baddeleyite-type hafnium dioxide, Br-on-O substitution (Br(O)), charge 0, spin 1/2, on the O site with 3 Hf at a mean 2.08 Å, about C1 symmetry, nucleus: Hf with 7 O at 2.04 to 2.23 Å, 3.24 Å from the atom with the most spin / PBEsol on HSE06 geometries / Voronoi atomic spin population ρ 0.043 electrons
4H-silicon carbide, Al-Si pair (Al(Si)–Si(C)), 4H polytype, charge 0, spin 1/2, on the quasi-cubic site of C and the quasi-cubic site of Si, about C3v symmetry, nucleus: Si with 4 C at 1.87 to 1.92 Å, 4.73 Å from the atom with the most spin, mean of 3 alike / DD-PBE0 on HSE06 geometries / Voronoi atomic spin population ρ 0.014 electrons
ordered Hf₀.₅Zr₀.₅O₂ (#7), F-Y pair (F(O)–Y(Zr)), polar orthorhombic phase, Hf and Zr in alternate (001) planes, charge -1, spin 1/2, on the O site with 1 Hf and 2 Zr at a mean 2.11 Å, about C1 symmetry, nucleus: Hf with 7 O at 2.06 to 2.23 Å, 3.39 Å from the atom with the most spin / DD-PBE0 on HSE06 geometries (remark: this charge is never the stable one) / Voronoi atomic spin population ρ 0.020 electrons
silicon, S-Se pair (S(Si)–Se(Si)), charge +1, spin 1/2, about C3v symmetry, nucleus: Se with 3 Si at 2.41 Å, part of the defect, 4.19 Å from the atom with the most spin / DD-PBE0 on HSE06 geometries (remark: probably depends on the cell's size; sensitive to the k-mesh) / Voronoi atomic spin population ρ 0.020 electrons